DFT results

DFT-LDA gives a (001)-oriented film of MoV (roughly 12 Å in thickness, a {100} face of the cubic parent, outermost molybdenum substituted with chromium) a density of states within about 0.2 eV of the Fermi level of 0.969 states/eV per atom, a spin polarisation near the Fermi level of 27.09 % and a largest spin moment on one atom of 1.545 μB. DFT (r2SCAN) gives the (100) surface of Sc2Pd2Ga (space group Immm) (6.4 Å film) a density of states within about 0.2 eV of the Fermi level of 0.757 states/eV per atom. DFT (PBEsol) predicts that a (10-10)-oriented AuPd2Zn6 surface (space group P-62m) (slab thickness = 19.1 Å) has a density of states within about 0.2 eV of the Fermi level of 0.329 states/eV per atom. BEEF-vdW predicts that CoRuTa (space group P6_3/mmc) has a density of states within about 0.2 eV of the Fermi level of 0.669 states/eV per atom. DFT-LDA predicts that a (10-10)-oriented AgIn2Sc3 surface (space group P-3m1) (slab thickness = 8.5 Å) has a density of states within about 0.2 eV of the Fermi level of 1.113 states/eV per atom. DFT (r2SCAN) gives FeIr2Pd (space group R-3m) a density of states within about 0.2 eV of the Fermi level of 1.023 states/eV per atom, a mean Fermi velocity of 4.308 10⁵ m/s, a spin polarisation near the Fermi level of 18.87 % and a largest spin moment on one atom of 2.871 μB. DFT-LDA gives a (001)-oriented film of NiPd2 (slab thickness ca. 12 Å, Miller indices {110} referred to the underlying cubic lattice) a density of states within about 0.2 eV of the Fermi level of 1.805 states/eV per atom, a spin polarisation near the Fermi level of -70.31 % and a largest spin moment on one atom of 0.891 μB. DFT (PBEsol) predicts that a (11-20)-oriented CHfNNb surface (space group P3m1) (slab thickness = 4.7 Å) has a density of states within about 0.2 eV of the Fermi level of 0.696 states/eV per atom.